BaCaTi2O6 in P4/mmm (+3% biaxial strain in the (110) plane) was studied in DFT-PBE, where its mean electron mass equals 0.61 m_e.

Experiment gives InS (β, orthorhombic) a smallest direct gap of 2.58 eV. Within GW (G0W0@PBE), InS in P63/mmc is found to have a theoretical smallest direct gap of 1.466 eV.

Within PBE+U, SrAl2TiO6 in R32 (at 7.5 GPa) is found to have a hole mass (harmonic mean over directions) of 1.381 m_e.

Within DFT-PBEsol, Ti$_{2}$VCN$_{2}$ in P3m1, no. 156 is found to have a density of states within about 0.2 eV of the Fermi level of 0.463 states/eV per atom.